Computed values

When thermally activated (plasma-free) ALD of Mo₃Si on Mo₃Si(110) with Si termination, exposures in the order MoI₄, SiHCl₃, H₂ (doses: 10 Pa for 2 s then 100 Pa for 10 s then 100 Pa for 10 s, with 5 s purges) is calculated with a mean-field microkinetic model on rev-vdW-DF2 (worse than guessing on published processes) (remark: this model missed its lab check; growth from the precursor alone may be false; whether it grows is reversed if a metal atom can join or leave the film with one halogen; unlimited, CVD-like growth from an endless supply of gas, off the film's composition), the net Mo loading per cycle at T = 400 °C is 6500 atoms/nm² and the net Si loading per cycle at T = 400 °C is 38 atoms/nm². When thermal ALD of Mo on Mo(110) from MoO2F2, then CH3CH2I, then H2 (doses: 10 Pa for 2 s then 100 Pa for 10 s then 100 Pa for 10 s, with 5 s purges) is calculated with a mean-field microkinetic model on RPBE//rev-vdW-DF2 (worse than guessing on published processes) (remark: this model missed its lab check; saturation is unsure, as dense layers rebuild the surface; no growth of Mo; that may be false, as this functional puts deposition too far uphill), the net Mo loading per cycle at T = 100 °C is 0.00 atoms/nm², the net Mo loading per cycle at T = 200 °C is 0.00 atoms/nm², the net Mo loading per cycle at T = 300 °C is 0.00 atoms/nm² and the net Mo loading per cycle at T = 400 °C is 0.00 atoms/nm². We ran a mean-field microkinetic model on RPBE//rev-vdW-DF2 (worse than guessing on published processes) on thermal ALD of MoSi₂ on Si-terminated tetragonal MoSi₂(112) using MoO₂Cl₂ and then SiH₃Cl (doses: 10 Pa for 2 s then 100 Pa for 10 s, with 5 s purges) (remark: this model missed its lab check; some by-products' volatility is assumed; saturation is unsure, as dense layers rebuild the surface; no growth of MoSi2, with solid SiO2 favoured; that may be false, as this functional puts deposition too far uphill; not yet steady) and found that its net Mo loading per cycle at T = 400 °C is 0.025 atoms/nm² and its net Si loading per cycle at T = 400 °C is 0.050 atoms/nm².